Calculated properties

Na2TlFeO4 (P2/m)
functional: r2SCAN+U
magnitude of m_s(Fe) with SOC: 4.04 μB